Calculated properties

1. Cr(C₆H₆)₂ (solid), molecular crystal, space group Pa-3, 4 formula units per primitive cell: rev-vdW-DF2 mean distance between bonded chromium and carbon atoms 2.133 Å, smallest intermolecular C–H separation 2.77 Å, shortest H···H contact between neighboring molecules 2.31 Å, shortest C···C contact between neighboring molecules 3.76 Å